Simulation summary

According to rev-vdW-DF2, RhCl(PF3)2* dissociation to Rh(PF3)2* + Cl* on Al/Rh(111) with 11.4 Al atoms/nm² (simulation cell of 1.57 nm² in the surface plane) (remark: this method missed its lab check on clean surfaces' barriers; the surface itself rearranges; the layer rearranges into a lower form than its reference; an adsorbed state may be short-lived; it may split as it lands; counts from the reactant's rearranged layer; the top may be too high, as its layer is in a higher form than the reactant's; the search may have missed a lower arrangement of the layer) has an activation barrier from the adsorbed reactant of 0.07 eV.